DFT results

Compound & Case & Method & Remark & Average formation energy per adsorbed species at 0.4 per square nanometre, referred to solid zirconium and the gases CH4 and H2 [eV] & Average formation energy per adsorbed species at 0.8 per square nanometre, referred to solid zirconium and the gases CH4 and H2 [eV] & Average formation energy per adsorbed species at 1.6 per square nanometre, referred to solid zirconium and the gases CH4 and H2 [eV] & Average formation energy per adsorbed species at 2.0 per square nanometre, referred to solid zirconium and the gases CH4 and H2 [eV] & Average formation energy per adsorbed species at 2.9 per square nanometre, referred to solid zirconium and the gases CH4 and H2 [eV] & Average formation energy per adsorbed species at 3.3 per square nanometre, referred to solid zirconium and the gases CH4 and H2 [eV] \\
\hline
adlayer of ZrCp on Al-terminated D023-ZrAl3(110) & supercell area of 2.45 nm² & optB88-vdW//rev-vdW-DF2 & not checked against measurements & 3.42 & 3.41 & 3.41 & 3.43 & 3.53 & 3.67 \\